Calculated properties

Ag3SbTe4 (C2/m) was studied in r2SCAN+D3(BJ), where its electronic DOS in a window of about ±0.4 eV centered on the Fermi energy equals 0.419 states/eV per atom.
The Ta_{Ti} defect in tetragonal Ti2MoBi (P4/mmm) (1 in every 16 substituted) was studied in SG4, where its electronic DOS in a window of about ±0.4 eV centered on the Fermi energy equals 0.764 states/eV per atom.